Computed values

PdPtNi4B2 (Amm2), +1.6% biaxial strain in the (001) plane / r2SCAN / calculated energy gap 0.00 eV